Calculated properties

At the HSE06 hybrid DFT level, HfCo$_{6}$Ga$_{5}$(010) in Cmmm, no. 65 (d$_{slab}$ = 12.2 Å) shows a calculated band gap of 0.00 eV.
At the HISS level, a sheet of Re2SSe3 in P-1 (1 layer) shows an electron affinity of 3.96 eV.
According to LAK, BeCdPb$_{2}$As$_{4}$ in C2, no. 5 has a calculated band gap of 0.00 eV.
At the r2SCAN+SOC level, Ca$_{3}$Pd$_{2}$Au$_{7}$ in C2/m, no. 12 (remark: doubtful: it includes the strain energy of another functional's geometry) shows an energy of formation of -0.62 eV/atom.
According to PET-OMat-S (machine-learned potential), $\mathrm{V_{N}}$ (q = 0) (site 3 of 6) in ScIn$_{3}$Ga$_{2}$N$_{6}$ in P3m1, no. 156 (36-atom simulation cell, with respect to the elemental phases) has a defect formation energy of 1.15 eV.
According to DFT (PBEsol), Na$_{2}$CdSiSe$_{4}$ in I$\bar{4}$, no. 82 has a lattice constant a of 6.687 Å, a lattice constant c of 9.795 Å, a density of 3.809 g/cm³, a mean distance to the nearest neighbour of 2.482 Å and a shortest distance between two atoms of 2.280 Å.
According to HSE06 hybrid DFT, the (11-20) surface of Li6NCl3 in P-3m1 (7.2 Å film) has a calculated smallest direct gap of 2.646 eV.
At the rev-vdW-DF2 level, $\mathrm{Na_{Ca}}$ in BaCaZnIn in F$\bar{4}$3m, no. 216 (on 1 of 8 sublattice sites) (remark: doubtful: it includes the strain energy of another functional's geometry) shows a substitution energy of 0.83 eV.
At the optB88-vdW level, TiTaCN(11$\bar{2}$0) in R3m, no. 160 (d$_{slab}$ = 6.1 Å) (remark: doubtful: it includes the strain energy of another functional's geometry) shows a surface energy of 3.30 J/m2.
At the DFT (PBEsol) level, a neutral V vacancy (site 3 of 5) in V12Al3Ge in Pmmm (32-atom cell) shows a density of states within about 0.4 eV of the Fermi level of 1.291 states/eV per atom.
According to DFT-LDA, ordered Ga$_{0.4}$Al$_{0.6}$P in Cm, no. 8 has a median energy of the optical transitions of 4.527 eV.
At the r2SCAN meta-GGA level, $\mathrm{Re_{Fe}}$ (6-fold site) in magnetite (Fe$_{3}$O$_{4}$) in Fd$\bar{3}$m, no. 227 (16.7% Re doping) (remark: doubtful) shows a density of states within about 0.4 eV of the Fermi level of 0.570 states/eV per atom, a spin polarisation near the Fermi level of -97.39 %, a net spin moment of the cell of 19 μB and a largest spin moment on one atom of 3.693 μB.